Calculated properties

## KLiTa2O6 (Cmmm)
DFT-PBEsol results
enthalpy of formation: -2.7 eV per atom

## rhombohedral Ag-Au-Al-Sn compound AgAu<sub>5</sub>AlSn (R3m, #160)
PET-OMat-S (machine-learned potential) results
enthalpy of formation: -0.1 eV per atom

## hexagonal Li<sub>2</sub>AgTaO<sub>4</sub> (lithium silver tantalum oxide) (P-6m2, #187)
DFT-PBE results
remark: doubtful: it includes the strain energy of another functional's geometry
enthalpy of formation: -1.6 eV per atom

## monoclinic ordered ScGa<sub>0.5</sub>Al<sub>0.5</sub>O<sub>3</sub> (Cm, #8)
SevenNet-l3i5 (machine-learned potential) results
enthalpy of formation: -2.9 eV per atom

## rhombohedral ordered In<sub>0.5</sub>Ga<sub>0.5</sub>P<sub>0.75</sub>As<sub>0.25</sub> (R3m, #160)
LAK results
remark: doubtful: it includes the strain energy of another functional's geometry
enthalpy of formation: -0.4 eV per atom

## tetragonal ordered Hf<sub>0.25</sub>Zr<sub>0.25</sub>Ti<sub>0.5</sub>O<sub>2</sub> (P-4m2, #115)
DFT-PBE results
enthalpy of formation: -3.2 eV per atom

## hexagonal SiC (P-6m2, #187)
DFT-PBEsol results
enthalpy of formation: 1.0 eV per atom
measured: SiC (β, cubic, F-43m): formation enthalpy = -65.3 kJ/mol (298 K)

## trigonal ordered Ge<sub>0.5</sub>Sn<sub>0.5</sub>SSe (P3m1, #156)
DFT-PBE results
remark: doubtful: it includes the strain energy of another functional's geometry
enthalpy of formation: -0.2 eV per atom

## orthorhombic SrTiO<sub>3</sub> (strontium titanium oxide) (Amm2, #38)
DFT-PBE results
remark: doubtful: it includes the strain energy of another functional's geometry
enthalpy of formation: -3.1 eV per atom
measured: SrTiO3 (Pm-3m): formation enthalpy = -1672.4 kJ/mol (298 K)

## hexagonal ordered YIn<sub>0.5</sub>Ga<sub>0.5</sub>O<sub>3</sub> (P-6m2, #187)
DFT-PBE results
enthalpy of formation: -2.6 eV per atom

## SnSi2 (I41/amd)
optB88-vdW results
enthalpy of formation: 0.4 eV per atom

## monoclinic Ge<sub>4</sub>TiSnO<sub>8</sub> (P2/m, #10)
DFT (r2SCAN) results
remark: doubtful: it includes the strain energy of another functional's geometry
enthalpy of formation: -1.8 eV per atom